DFT results

## orthorhombic Al2As3Ga (space group Imm2), [100] axis strained uniaxially by -3.6%
GGA-PBEsol results
average volume per atom: 22.6 Å^3/atom